Formula & Space group & Case & Functional & Remark & Result \\
\hline
In2AgNi2 & P3m1, No. 156 & - & DFT (r2SCAN) & - & near-Fermi-level density of states (DOS, window half-width ≈ 0.2 eV) 0.560 states/eV per atom \\
Cu4Pd5 & I4/mmm, No. 139 & (1 1 0) face, 22.7-Å-thick slab & vdW-DF3-opt2 & doubtful: it includes the strain energy of another functional's geometry & surface formation energy 1.83 J/m² \\
GaVO3 & P63/mmc, No. 194 & - & DFT (r2SCAN) & - & highest spin moment of any atom 1.713 μ_B \\
KIrS2 & P-3m1 & (11-20) surface, 11.0 Å film & optB88-vdW & doubtful: it includes the strain energy of another functional's geometry & surface formation energy 1.06 J/m² \\
Lu2VBiO8 & I-4 & - & CHGNet 0.3.0 (machine-learned potential) & doubtful: the cell and its end members may not have kept one structure & formation energy referenced to the I41/a phases of LuVO4 and LuBiO4 3.257 meV per atom \\
RhFe2Ti & F-43m, No. 216 & (1 1 0) face, 6.2-Å-thick slab & SCAN+rVV10 & doubtful & net spin moment 1.19 μB per atom \\
SnPSe3 & Pc, No. 7 & Te incorporated on the Se sublattice (site 6 of 6), x_Te = 4.17% & DFT-PBEsol & - & mean nearest-neighbor distance dNN of the dopant site 2.462 Å \\
Fr2NbSeBr5 & I4mm & neutral Fr vacancy, 36-atom cell & hybrid DFT (HSE06) & - & theoretical largest spacing between adjacent energy levels near the Fermi level 2.281 eV; theoretical E_LUMO − E_HOMO 0.000 eV \\
1T-TiTe2 & P-3m1 & Ge substituting for Ti, 5.56% Ge & DFT (LDA) & - & near-Fermi-level density of states (DOS, window half-width ≈ 0.4 eV) 0.525 states/eV per atom \\
SnSSe & I212121, No. 24 & As incorporated on the Se sublattice, x_As = 25% & TASK & - & total spin moment ms of the cell 1 μ_B; highest spin moment of any atom 0.379 μ_B \\
ordered Ta0.6Nb0.4W & P2/m, No. 10 & neutral Nb on the W site (next to 2 Nb, 2 Ta and 4 W), 40-atom host supercell, chemical potentials taken from the elemental phases & hybrid DFT (HSE06) & doubtful: it includes the strain energy of another functional's geometry & formation energy 0.13 eV \\
Ca3La6BC2Sn3 & C2/m, No. 12 & - & PET-OMAD-S (machine-learned potential) & - & arithmetic mean of the Voigt and Reuss shear moduli 25.56 GPa; Young's modulus (Voigt–Reuss–Hill average) 65.87 GPa; ω_max(Γ) of the simulation cell 370.5 cm^-1; formation energy referenced to the P4/mmm phases of CaLa2CSn and CaLa2BSn 1.539 meV per atom; Poisson's ratio (Voigt–Reuss–Hill average) 0.288; longitudinal sound speed in the polycrystalline material 3.937 km/s \\
Ti2SiAsTe2 & - & neutral As on the Ti site in a sheet, 24-atom supercell & DFT-PBEsol & - & near-Fermi-level density of states (DOS, window half-width ≈ 0.4 eV) 0.372 states/eV per atom \\
ZnCd2SeTe2 & Cmc21, No. 36 & (1 0 0) face, 13.2-Å-thick slab & Stillinger-Weber (force field) & - & surface formation energy 0.63 J/m² \\
Ni2TiHfGe4 & P4mm, No. 99 & neutral Hf on the Ni site, 32-atom host supercell, chemical potentials taken from the elemental phases & hybrid DFT (HSE06) & doubtful: it includes the strain energy of another functional's geometry & formation energy 0.85 eV \\
ZnMg2S3 & Cc, No. 9 & In incorporated on the Zn sublattice, site fraction 1/6 & DFT (r2SCAN) & - & total spin moment ms of the cell 1 μ_B; highest spin moment of any atom 0.236 μ_B \\